First-principles data

formula	space group	system	functional	result
Mg7In2	P-31m	-	GGA-PBEsol	volume 22.7 Å³ per atom
Li$_2$YScSe$_4$	P2/m, #10	neutral lithium vacancy (V$_{Li}$) (site 1 of 2), 32-atom cell	HSE	computed widest gap near the Fermi level 2.164 eV; computed gap between filled and empty levels 0.000 eV
SnB$_2$TiO$_6$	R$\bar{3}$, #148	neutral boron vacancy (V$_{B}$), 40-atom cell, from the pure elements	r²SCAN	defect formation energy 5.23 eV
ordered In$_{0.5}$Ga$_{0.5}$As$_{0.5}$Sb$_{0.5}$	P1, #1	neutral arsenic-on-indium antisite (As$_{In}$) (site 2 of 2), 32-atom cell, from the pure elements	PET-OMat-S (machine-learned potential)	defect formation energy 1.02 eV